Computed values

the reaction cyclo[CH(O)CHCH2CH2CHCH]* + O* → cyclo[CH(O)CHCHCH2CHCH]* + OH* on Rh(100)
functional: r2SCAN+rVV10//rev-vdW-DF2
remark: the same calculation in rev-vdW-DF2 missed its lab check
activation energy relative to the separately adsorbed reactants: 1.48 eV

surface step Si$_{3}$H$_{8}$* + Br* → SiH$_{3}$SiH$_{2}$SiH$_{2}$* + HBr* on the Si/Ti-terminated (131) surface of C54 TiSi$_{2}$, indexed with a < b < c
functional: optB88-vdW//rev-vdW-DF2
remark: the same calculation in rev-vdW-DF2 missed its lab check; the saddle has no imaginary mode on a rigid slab; close to its periodic image, so may depend on the cell's size
activation energy relative to the separately adsorbed reactants: 2.16 eV

the reaction Zr(MeCp)* + H* → Zr* + MeCpH* on Si-terminated ZrSi2(021) (axes c < a < b), MeCpH: 1-methylcyclopentadiene
functional: rev-vdW-DF2
remark: this method missed its lab check; the path's real top is probably higher; only an estimate, as no saddle converged
activation energy relative to the separately adsorbed reactants: 3.06 eV

the reaction Zr(CH3)F3* + H* → ZrF3* + CH4* on Al-terminated D023-ZrAl3(110)
functional: RPBE//rev-vdW-DF2
remark: the saddle is only one stage's, and another may be higher; DFT didn't follow the whole path
activation energy relative to the separately adsorbed reactants: 0.72 eV